DFT (r2SCAN) run on amorphous In-Ga-Zn-O (In:Ga:Zn = 10:1:1), O atom (bonded to 4 In; 3.06 Å from the defect) at an O vacancy (charge 0; the missing O was bonded to 3 In; nearest metals In at 2.1 Å, In at 2.2 Å, In at 2.8 Å, In at 3.6 Å and In at 3.6 Å) (remark: not checked against measurements; a learned potential made the glass; it may ionize in a larger cell; includes a lasting rearrangement of the glass; with the core hole its sign may differ) finished: O 1s BE shift (initial state only) vs. mean O BE of the defect-free film = -0.23 eV, initial-state O 1s core-level binding energy shift relative to the same atom in the defect-free structure = -0.09 eV